First-principles data

hybrid DFT (HSE06) predicts that TiIn2F6 [C2/m, #12] (+4.5% shear deformation between [001] and [010]) has a calculated energy band gap of 2.18 eV.